Simulation summary

We ran PBEsol+Gutzwiller on cubic Cu3MoSe4 in P-43m, #215 and found that its mass enhancement in the Gutzwiller approximation is 1.04, its Gutzwiller linear specific-heat coefficient γ per f.u. is 20.2 mJ/(mol K²) and its RMS local magnetic moment along one axis on the most magnetic site (Gutzwiller approximation) is 1.74 μB.
We ran r2SCAN on orthorhombic MgSeO4 in Pnma, #62 and found that its rigidity modulus is 43 GPa and its Young modulus is 106 GPa.
When monoclinic Na2Sn2S5 in C2/c, #15 is calculated with r²SCAN+rVV10, the formation energy from the elements is -0.83 eV/atom.
We ran r2SCAN on tetragonal Ba2SeO5 in I4mm, #107 and found that its clamped-ion permittivity ε∞ computed with the r2SCAN functional is 3.18.
Experiment gives LaFeO3 (Pnma) a Young's modulus of 213 GPa (ceramic). We ran r²SCAN+U on lanthanum orthoferrite (LaFeO3) and found that its rigidity modulus is 85 GPa and its Young modulus is 219 GPa.
We ran r2SCAN on monoclinic Mg3Se2S in Cc, #9 and found that its theoretical density is 2.91 g cm⁻³, its formation energy ΔEcp relative to the most competing phases is 18 meV per atom and its energy of cohesion is 3.71 eV/atom.
We ran r2SCAN on orthorhombic CaPtIn2 in Cmcm, #63 and found that its Pt d-orbital contribution to N(EF) is 0.183 per eV per Pt atom.
When tetragonal ordered Sr0.5Ca0.5F2 in I4_1/amd, #141 is calculated with the RPA on formation and cohesion (on r²SCAN's orbitals), the cohesive energy E_coh from ACFDT-RPA is 5.18 eV/atom and the energy of formation from the elements within the RPA is -4.18 eV/atom.
We ran r2SCAN on a (110)-oriented tetragonal Li3Ni4SbO8 surface in I4/mmm, #139 (remark: may be polar) and found that its E_surf is 1.25 J/m².
We ran optB86b-vdW on SnSe3 in P21/m and found that its theoretical density is 5.36 g cm⁻³, its formation energy ΔEcp relative to the most competing phases is 85 meV per atom and its total DOS at the Fermi energy is 0.09 per eV per atom.
We ran r²SCAN, by a search for non-collinear orders on Ni2In-type MnPtGa and found that its total magnetic moment allowing for noncollinear order is 3.65 μB per formula unit.
We ran r2SCAN on a (102)-oriented monoclinic In2Sn3S7 surface in P2_1/m, #11 and found that its E_surf is 0.20 J/m².